At the HSEsol level, CsKNaSb (space group F-43m) shows a formation energy of -0.47 eV per atom. At the r2SCAN level, Na$_{2}$Cu$_{2}$RuO$_{6}$ (space group C2/m) shows a formation energy of -1.15 eV per atom.